Computed values

With r²SCAN, we obtain for Y4Ge3Si(001) surface (Pmm2) (remark: on the first side of (001), next to Ge and Y) a barrier to splitting gaseous N2 in r2SCAN of 1.13 eV, a barrier to splitting adsorbed N2 in r2SCAN of 1.96 eV, a transition-state energy for splitting N2 in r2SCAN of 1.130 eV and an energy of N2's fragments side by side in r2SCAN of -0.89 eV.
Calculations on Fe3Co4Ga (Im-3m) with r²SCAN yield a volume of 11.5 Å³ per atom.
Calculations on TiRuIrAl (Pmma) with r²SCAN yield a density of 10.97 g/cm³, a cohesive energy of 6.41 eV/atom and a states at Fermi level of 0.104 per eV per atom.
Calculations on Sn3Sb2Te3 (Pmn21) with r²SCAN+rVV10 yield a magnetic moment of 0.00 μB per atom.
In the lab, VBr3 (R-3) shows a density of 4.2 g/cm³ (293 K, pyknometry) and a cohesive energy of 3.36 eV per atom (heats of formation). With r²SCAN+rVV10, we obtain for BiI3-type vanadium tribromide a density of 4.42 g/cm³, an energy above competing phases of -49 meV/atom and a cohesive energy of 3.51 eV/atom.
With r²SCAN+rVV10, we obtain for BaB2S (P4/nmm) a calculated band gap of 0.45 eV.
Calculations on ZnAlSbTe (I2_12_12_1) with r²SCAN+rVV10 yield a magnetic moment of 0.00 μB per atom.
Calculations on MgZn2O3(150) surface (Immm) with r²SCAN yield a surface energy of 1.13 J/m².